First-principles data

formula & space group & system & theory & remark & result \\
\hline
Te + Hg system (two neutral atoms in free space) & - & unrestricted formalism, lowest electronic state obtained & scalar-relativistic MP2 & unlike r2SCAN's & net number of unpaired spins (2.6 Å apart) 0.00 \\
Ir(C2H4)(CO)3* → Ir(CO)3* + C2H4* on Al/Ir-terminated IrAl(110) & - & - & optB88-vdW//rev-vdW-DF2 & the same calculation in rev-vdW-DF2 missed its lab check; the barrier may be too low, as DFT didn't follow the whole path; the barrier may be far too high, as the path may not begin at the reactant's lowest pose & activation barrier from the adsorbed reactant 0.68 eV \\
freestanding (100)-oriented antipolar Pbca HfO2 thin film with a thickness of 6 cation layers & - & indexed with a = 10.0 Å, b = 5.2 Å, c = 5.0 Å, coverage of 2 H2O per 26 Å² on each surface & r2SCAN+rVV10 & not checked against measurements; sensitive to the arrangement of H; the k-mesh can miss a band edge & ionisation energy (mean of both faces) 7.27 eV; electron affinity (mean of both faces) 2.34 eV; theoretical band gap (counting any surface states) 4.93 eV \\
amorphous SiO2 with 4.1 OH per nm² & - & PH3 adsorbed, 1.45 nm² cell, gas at 10 Pa & transition-state theory on ωB97M-V//r2SCAN+rVV10 & not checked against measurements; one patch of a glass that a learned potential made; the slab has a lower form & log10 of the equilibrium fractional coverage by the intact molecule, ignoring reactions (250 °C) -6.9 \\
gas-phase reaction Ga(CH3)3 + HI → Ga(CH3)2I + CH4 & - & - & PBE0-D3(BJ)//ωB97X-D3(BJ) & - & reaction enthalpy at 298 K -162.7 kJ/mol \\
the reaction CH3NHCH2* → CH3NHCH* + H* on Mo(110) & - & - & harmonic transition-state theory on r2SCAN+rVV10//rev-vdW-DF2 & the same calculation in rev-vdW-DF2 missed its lab check on barriers & log10 of the forward rate constant in s⁻¹ (200 °C) 8.5; log10 of the forward rate constant in s⁻¹ (300 °C) 9.3; log10 of the forward rate constant in s⁻¹ (400 °C) 9.8; log10 of the backward rate constant in s⁻¹ (300 °C, per site at unit coverages) 4.6 \\
bare monoclinic-phase ZrO2 (-111) substrate & - & surface O atom (bonded to O and 3 Zr; 2.5 Å below the adsorbate-free surface's top heavy atom; O-O 1.48 Å, O-Zr 2.20 to 2.68 Å) beside reacted F2 (split into 2 × F (on Zr)), surface coverage 0.75 nm⁻² & HSE06 ΔSCF on r2SCAN+rVV10 geometries & its lab check passed, but had no case like this; other products may be lower; less sure, as electrons probably drifted into a level that the hole pulls down & core-level O 1s binding energy (from the vacuum level of the adsorbate-free surface, calibrated to one measured line) 537.47 eV; core-level O 1s binding-energy shift (relative to the substrate's own line) 2.29 eV \\
a-InGaZnO (In:Ga:Zn = 2:2:1) & - & Zn atom (neighbours O at 1.94, 2.00, 2.03, 2.07 and 2.12 Å; nearest metal Ga at 2.72 Å; 3.64 Å from the defect) at interstitial H (charge 0; as H on metal; nearest metals Zn at 1.7 Å, Ga at 1.9 Å, In at 2.9 Å, Ga at 3.1 Å and In at 3.1 Å) & LAK on r2SCAN geometries & a learned potential made the glass; the structure isn't a minimum in HSE06; the isotropic part lacks core polarization; this form is never the stable one in HSE06 & isotropic ⁶⁷Zn hyperfine coupling -4.5 MHz; principal ⁶⁷Zn hyperfine value (smallest in size) -1.5 MHz; principal ⁶⁷Zn hyperfine value (middle in size) -4.7 MHz; principal ⁶⁷Zn hyperfine value (largest in size) -7.2 MHz \\
excess oxygen atom in a-W2N & - & in one simulation cell, at the highest saddle point of the most favorable long-range diffusion path, 1.94, 1.97 and 1.99 Å from neighboring W atoms & DFT (r2SCAN) & a learned potential made the glass; no mode is imaginary here, as the unstable one also moves the host & vibrational frequency of O in the fixed host (lowest of three modes) 232 cm⁻¹; vibrational frequency of O in the fixed host (middle of three modes) 644 cm⁻¹; vibrational frequency of O in the fixed host (highest of three modes) 694 cm⁻¹ \\
alpha-Al2O3 & - & P_{i}, charge +3, defect conc. 1E20 cm-3, w/o free-carrier scattering & r2SCAN + T-matrix and Boltzmann transport & this method missed its lab check on dopants that give free carriers; the defect's scattering is probably a little low & mean phonon-defect scattering rate from the force-constant change alone (2 THz) 1.5 ns⁻¹; mean phonon-defect scattering rate from the force-constant change alone (3 THz) 8.8 ns⁻¹; mean phonon-defect scattering rate from the force-constant change alone (4 THz) 37 ns⁻¹; mean phonon-defect scattering rate from the force-constant change alone (6 THz) 330 ns⁻¹; mean phonon-defect scattering rate from the force-constant change alone (8 THz) 310 ns⁻¹; mean phonon-defect scattering rate from the force-constant change alone (12 THz) 280 ns⁻¹ \\
β-Si3N4(0001), surface coverage 6.0 NH2 nm⁻² and 6.0 NH nm⁻² & - & reaction Hf-N-H* + AlMe3 → Hf-N-AlMe2* + CH4 (next cycle's ligand exchange; following N-H* + HfCl4 → N-HfCl3* + HCl and then N-HfCl3* + NH3 → N-HfCl2(NH2)* + HCl and then N-HfCl2(NH2)* + NH3 → N-HfCl(NH2)2* + HCl and then N-HfCl(NH2)2* + NH3 → N-Hf(NH2)3* + HCl; the grafted Hf is bonded to one N and two NH2 of the surface), 1.50 nm² simulation cell & HSE06-D3(BJ)//r2SCAN+rVV10 & not checked against measurements & adsorption energy before reaction (negative if bound) -1.96 eV; reaction energy (from the separated reactants to the separated products) -2.31 eV; reaction energy (from the separated reactants to the separated products, at the best site found) -2.48 eV; reaction energy (from the separated reactants to the adsorbed products, before desorption) -2.47 eV; desorption energy of the gaseous product 0.17 eV \\
orthorhombic nickel silicide (Ni2Si) & Pnma & (100) surface plane, outer planes as cut: Ni/Si/Si/Ni at depths of 0.0/0.2/0.6/0.8 Å, axes: 5.0 × 3.7 × 7.0 Å & optB88-vdW//rev-vdW-DF2 & not checked against measurements & surface energy (at mid-range chemical potentials) 1.88 J/m2 \\
a-InGaZnO4 model prepared by cooling at 270 K/ps & - & In atom (with a share of the trapped electrons; neighbours O at 2.10, 2.16 and 2.25 Å; nearest metal In at 2.81 Å; 2.71 Å from the defect) at interstitial H (charge -1; as a hydroxyl; nearest metals Zn at 2.4 Å, Zn at 2.5 Å, In at 2.7 Å, In at 2.8 Å and Ga at 3.2 Å) & HSE06 ΔSCF on r2SCAN geometries & not checked against measurements; a learned potential made the glass; metals trap two of the electrons, and in HSE06 such forms are almost never as stable as charge +1; without the cell's charged background, about 0.2 eV higher per unit of positive charge & core-level In 3d binding-energy shift (relative to its element's mean in the defect-free film) -0.63 eV \\
gaseous TiClBr & - & name: bromochlorotitanium & ωB97M-V//ωB97X-D3(BJ) & - & vertical ionization energy 8.44 eV \\
a Se vacancy with added H near the interface of amorphous HfO2 on monolayer WSe2 & - & 1.6 Å into the monolayer WSe2 from interface 1 & HSE06+D3(BJ) & one site in one model & net spin moment (charge state -2) 1 μB; length of the H atom's shortest bond, to W (charge state -2) 1.826 Å; intrinsic atomic orbital (IAO) charge of the H atom (charge state -2) -0.18 e; largest Hirshfeld spin of one atom, on W (charge state -2) 0.58 μB \\
A-La2O3 & - & Rh_{La}, best-case growth conditions for incorporation, μ_Rh = 0 eV and μ_La = -6.43 eV with the elemental standard states as zero & r2SCAN with HSE06 band edges & not checked against measurements & formation energy with Fermi level at valence band top (charge +5) -3.25 eV; formation energy with Fermi level at valence band top (charge +4) -1.79 eV; formation energy with Fermi level at valence band top (charge +3) -1.97 eV; formation energy with Fermi level at valence band top (charge +2) -0.91 eV; formation energy with Fermi level at valence band top (charge +1) 0.57 eV; formation energy with Fermi level at valence band top (charge 0) 2.09 eV \\
amorphous Ga-Zn oxide (Ga:Zn = 5:1) & - & O atom (bonded to 3 Ga; 3.48 Å from the defect) at an O vacancy (charge 0; the missing O was bonded to 3 Ga; nearest metals Ga at 1.4 Å, Ga at 1.5 Å, Ga at 2.1 Å, Ga at 3.2 Å and Ga at 3.3 Å) & DFT (r2SCAN) & not checked against measurements; a learned potential made the glass; with the core hole its sign may differ & initial-state O 1s binding-energy shift (relative to its element's mean in the defect-free film) -0.41 eV; initial-state O 1s binding-energy shift (relative to the same atom without the defect) -0.20 eV \\
polar Pca2₁ phase of HfO2 with 3.12 cat.% Sr and compensating vacancies on 1.56% of O sites & - & zero external stress, one Hf31SrO63 SQS supercell, one domain, index 1 for the long axis and 3 for the polar axis, pointing along P relative to fluorite & DFT (LDA) & not checked against measurements & elastic constant C44 92 GPa; elastic constant C55 93 GPa; elastic constant C66 129 GPa \\
Ni2Ga3 & P-3m1 & r2SCAN structure & HSE06 + Boltzmann transport with a constant mean free path & not checked against measurements & transverse orbital magnetoresistance Δρ/ρ (averaged over three axes, with field times mean free path at 100 T nm) 0.79 %; transverse orbital magnetoresistance Δρ/ρ (averaged over three axes, with field times mean free path at 1000 T nm) 25 %; longitudinal orbital magnetoresistance Δρ/ρ (averaged over three axes, with field times mean free path at 100 T nm) 0.36 %; longitudinal orbital magnetoresistance Δρ/ρ (averaged over three axes, with field times mean free path at 1000 T nm) 7.7 % \\
cubic BAs & F-43m & Si on B's site, in the growth that favours it most, with chemical potentials relative to the elements of -0.33 eV for Si and -0.24 eV for B & r2SCAN with HSE06 band edges & not checked against measurements & formation energy with Fermi level at valence band top (charge +1) 0.87 eV; formation energy with Fermi level in mid gap 1.78 eV \\
t-Hf0.5Zr0.5O2:Gd (P42/nmc) with 6.25% Gd on the cation sublattice and 1.56% charge-compensating V_O on the O sublattice & - & fully relaxed, single Hf15Zr15Gd2O63 SQS & DFT (r2SCAN) & not checked against measurements; the tetragonal cell has distorted in this method & shortest edge of the pseudocubic cell 5.112 Å; middle edge of the pseudocubic cell 5.116 Å; longest edge of the pseudocubic cell 5.199 Å \\
the reaction hfac* → CHC(CF3)O* + CF3CO* on Ir(211) & - & hfac: hexafluoroacetylacetonate & harmonic transition-state theory on r2SCAN+rVV10//rev-vdW-DF2 & the same calculation in rev-vdW-DF2 missed its lab check on barriers & log10 of the forward rate constant in s⁻¹ (200 °C) 6.6; log10 of the forward rate constant in s⁻¹ (300 °C) 7.7; log10 of the forward rate constant in s⁻¹ (400 °C) 8.6; log10 of the backward rate constant in s⁻¹ (300 °C, per site at unit coverages) 2.6 \\
the gas-phase insertion NbCl5 + SiCl2 → Nb(SiCl3)Cl4 & - & - & CCSD(T)//ωB97X-D3(BJ) & the same calculation in ωB97M-V missed its lab check on transition metals' reaction enthalpies & reaction enthalpy at 298 K -136.2 kJ/mol \\
thermal ALD of NiAl on Al/Ni-terminated NiAl(110) from Ni(EtCp)2, then Al(CH3)2Cl, then H2 & - & doses: 10 Pa for 2 s then 100 Pa for 10 s then 100 Pa for 10 s, with 5 s purges & a mean-field microkinetic model on optB88-vdW//rev-vdW-DF2 (worse than guessing on published processes) & this model missed its lab check; growth from the precursor alone may be false; the model has no sink for the precursor's carbon, so any that stays limits growth; no growth of NiAl, with solid C favoured; that may be false, as this functional puts deposition too far uphill & net Al growth per cycle (100 °C) 0.00 atoms/nm²; net Ni growth per cycle (100 °C) 0.00 atoms/nm² \\
La-doped wurtzite Al0.67Sc0.33N with La on 16.7% of cation sites & - & (0001) film, -1% epitaxial strain, one Al24Sc16La8N48 SQS supercell & DFT-PBEsol & the same calculation in r2SCAN+rVV10 missed its lab check & optical permittivity perpendicular to c 6.42; optical permittivity along c 6.57 \\
transition state for gas-phase ligand exchange between HfF4 and Si2H6 to give HfHF3 and SiH3SiH2F & - & singlet reaction channel & ωB97X-D3(BJ) & - & Si-F distance (forming bond) 1.82 Å; Si-F Mayer bond order (forming bond) 0.62 \\
amorphous In-Ga-Zn oxide (In:Ga:Zn = 5:1:3) & - & O atom (neighbours Zn at 2.11 Å (which has 4 O), In at 2.12 Å (5 O), Zn at 2.20 Å (5 O), In at 2.32 Å (5 O); 2.54 Å from the defect) at an O vacancy (charge +2; the missing O was bonded to 3 In; nearest metals In at 2.3 Å, In at 2.6 Å, In at 2.6 Å, Zn at 2.9 Å and In at 2.9 Å), 1 eV broadening, energy scale calibrated to ZnO's measured peak & LAK with a full core hole on r2SCAN geometries & not checked against measurements; a learned potential made the glass & peak cross-section of the O K-edge absorption (1st of 4 peaks) 0.86 Mb; peak cross-section of the O K-edge absorption (2nd of 4 peaks) 0.86 Mb; peak cross-section of the O K-edge absorption (3rd of 4 peaks) 0.47 Mb; peak cross-section of the O K-edge absorption (4th of 4 peaks) 0.38 Mb \\
near-interface H_i at the GaN(1-100)/SiO2 interface & - & 5.7 Å into the GaN from interface 1, bonded to 1 Ga + 1 N at charge +1, bonded to 3 Ga at charge -1, Fermi level at the VBM of GaN, against H2 molecules & HISS & one site in one model; the H stays a proton, with its electrons on the stack's own atoms; not checked against measurements & formation energy (charge 0) 2.86 eV \\
amorphous In-Ga-Zn oxide (In:Ga:Zn = 3:1:2) & - & O atom (bonded to 3 In and 1 Zn; 3.83 Å from the defect) at an O vacancy (charge +2; the missing O was bonded to 2 In and 1 Ga; nearest metals In at 2.3 Å, In at 2.4 Å, Ga at 2.6 Å, Zn at 3.4 Å and Ga at 3.5 Å) & DFT (r2SCAN) & such values missed their lab check; a learned potential made the glass & quadrupole coupling C_Q of ¹⁷O 1.24 MHz; field-gradient asymmetry η 0.56 \\
tetragonal WSi2 & - & - & PBEsol + Boltzmann transport with electron-phonon scattering & the same calculation in r2SCAN missed its lab check on Hall coefficients for a constant mean free path & ordinary weak-field Hall coefficient at 295 K (negative if electron-like) (field along a) -2.91 ×10⁻¹⁰ m³/C; ordinary weak-field Hall coefficient at 295 K (negative if electron-like) (field along c) 37.6 ×10⁻¹⁰ m³/C; ordinary weak-field Hall coefficient at 295 K (negative if electron-like) (averaged over directions) 10.6 ×10⁻¹⁰ m³/C; phonon-limited Hall mobility at 295 K (from the means over directions) 96 cm²/(V s) \\
the gas-phase reaction InH2Br → InH2 + Br & - & - & PBE0-D3(BJ) & not checked against measurements & bond dissociation enthalpy at 298 K 356.3 kJ/mol; reaction entropy at 298 K and 1 bar 122 J/(mol K) \\
a-InGaZnO (In:Ga:Zn = 1:3:2) & - & Ga atom (bonded to 4 O at 1.81 to 1.89 Å) (the lower in coupling of 2 such), pristine, quenched model 7 & LAK on r2SCAN geometries & such values missed their lab check; a learned potential made the glass & quadrupole coupling C_Q of ⁷¹Ga -6.6 MHz \\